{"compound": "amorphous InGaZnO4 of low density (4.75 g/cm³)", "system": "Ga atom (bonded to 4 O at 1.80 to 1.88 Å) (the higher in coupling of 2 such), defect-free, quenched sample 4", "method": "r2SCAN with semicore states", "remark": "such values missed their lab check; a learned potential made the glass", "C_Q(⁷¹Ga) [MHz]": -17.0}